First-principles data

| Crystal | Space group | System | Theory | Remark | Result |
|---|---|---|---|---|---|
| Ni2CuIn5 | Imm2 | - | r2SCAN meta-GGA | - | formation energy per atom 0.0 eV/atom |
| Y$_5$ZrZn$_6$ | Immm, orthorhombic | - | r2SCAN meta-GGA | - | volume per atom 22 Å³/atom |
| strontium lead zinc chloride SrPbZn₂Cl₈ | No. 82 | keeping the SrCaZn₂Cl₈ lattice | DD-r²SCANH | - | strong-absorption onset (α = 10 μm⁻¹) 6.792 eV; reflectance at 589 nm 8.619 %; real refractive index (589 nm) 1.831; extinction coefficient at 589 nm 0.000; real refractive index (193 nm) 2.368; extinction coefficient at 193 nm 0.000 |
| Ca3Mg2Au2P4 | P-3m1 | - | r2SCAN meta-GGA | - | volume per atom 21 Å³/atom |
| W$_3$In | P4/mmm, tetragonal | - | HISS | - | mean density of states in a window of roughly ±0.2 eV centred on E$_F$ 0.416 states/eV per atom; VRH shear modulus G 106.4 GPa; polycrystalline Young's modulus (Hill) 273.9 GPa; second-order elastic constant C$_{11}$ 317.3 GPa; second-order elastic constant C$_{12}$ 213.7 GPa; second-order elastic constant C$_{13}$ 150.8 GPa |
| brannerite-type ZnV$_2$O$_6$ | C2/m, monoclinic | biaxially strained by -1.5% in the (010) plane | r2SCAN meta-GGA | doubtful | average electron effective mass 1.67 mₑ |
| Co$_2$InAg$_3$Ru$_4$ | Amm2, orthorhombic | at the lattice parameters of Co$_2$InAg$_3$Cu$_4$ | r2SCAN meta-GGA | - | total magnetic moment per atom 0.9 μB/atom |
| Ta$_3$TiRh$_4$Cu$_{16}$ | P$\bar{4}$3m, cubic | P = 8 GPa | SevenNet-l3i5 (machine-learned potential) | - | volume per atom 12 Å³/atom |